{"compound": "Ag4Hg2Ge2Te3SSe4", "space_group": "P1", "method": "vdW-DF-cx", "remark": "doubtful: it includes the strain energy of another functional's geometry", "energy of mixing from Ag2HgGeS2Se2 and Ag2HgGeTe2Se2 in the C2 structure [meV/atom]": 8.332}
{"compound": "Ag₄Hg₂Ge₂TeS₃Se₄", "space_group": "#1", "method": "r²SCAN", "remark": "doubtful: it includes the strain energy of another functional's geometry", "energy of mixing from Ag2HgGeS2Se2 and Ag2HgGeTe2Se2 in the C2 structure [meV/atom]": 10.78}